DFT results

Calculations on As on Ga's site with added H near the interface of Al2O3 on cation-terminated In0.5Ga0.5As(001) (within In0.5Ga0.5As at 9.3 Å from interface 2, formed by Al2O3 and the lower In0.5Ga0.5As(001) surface ending in a cation plane) with HSE06 (remark: one site in one model; one charge is only metastable; this method missed its lab check) yield a thermodynamic charge transition level ε(0/-1) referenced to the In0.5Ga0.5As valence band maximum of 0.66 eV.